Computed values

Q: What does DFT (r2SCAN) give for Y2Ag2Sn (P2/m, No. 10)?
A: The V/N is 23.7 A^3/atom.